Computed values

crystal & symmetry & system & functional & result \\
\hline
Al9 Gd4 Lu2 N1 O23 Si1 & C2 & - & DFT (r2SCAN) & bulk modulus K 188 GPa \\
Cu1 K1 Sc2 Se4 & Cmcm & - & r²SCAN+rVV10 & theoretical minimum direct band gap 0.97 eV \\
LiSr2Mg2GaN4 & P21/m & - & hybrid DFT (HSE06) & theoretical energy gap 3.0 eV \\
Cu1 O6 Pa1 Sr2 & P2$_{1}$/c & neutral missing O atom (v$_\text{O}$), O-rich & DFT (r2SCAN) & formation energy 2.9 eV \\